orthorhombic Pt$_{3}$Cu$_{3}$Al$_{2}$ (No. 47) by PBEsol → mass per unit volume 12.97 g/cc, decomposition energy (negative if stable) 26 meV per atom, D(E$_{F}$) 0.23 per eV per atom